Within PBEsol on HSE06 geometries, a Fe(i) center in alpha-quartz silicon dioxide [P3_221] (charge +2, spin 2, about C1 symmetry, nucleus: O with 2 Si at 1.64 to 1.68 Å and 1 Fe at 2.31 Å, 2.31 Å from the atom with the most spin) (remark: the sign means little, as η is near 1) is found to have a quadrupolar coupling constant χ of oxygen-17 of 4.70 MHz.
Within B2GP-PLYP-D3(BJ)//ωB97X-D3(BJ), the gas-phase dissociative ionization e⁻ + InH2(OH) → InH2⁺ + OH + 2 e⁻ (remark: not checked against measurements) is found to have a reaction threshold energy from thermochemistry at 0 K of 10.58 eV.
Within PBEsol, the band of the bend of SiH bonded to three Si (8 modes per cell) at the reacting site before the step Si-H* + SiCl4 → Si-SiCl3* + HCl on Si(100)-(2×1), with one H on each dimer atom (1.2 nm² cell) (remark: not checked against measurements) is found to have an infrared band strength per cell for out-of-plane polarisation of 0.6 km/mol.
Al at the (20-21)[1-210] symmetric tilt grain boundary in hcp Ru (substituting on the most compressed Ru site, one solute atom per 0.72 nm²) was studied in r²SCAN (remark: this method missed its lab check), where its ΔE_seg (bulk Ru substitutional reference, negative = exothermic segregation) equals -0.17 eV.